First-principles data

C5 Ge1 Si4 in I4̄, No. 82 / SevenNet-l3i5 (machine-learned potential) / bulk modulus B: 196 GPa
Al1 Ga1 N2 in P3m1, No. 156 / SevenNet-l3i5 (machine-learned potential) / bulk modulus B: 181 GPa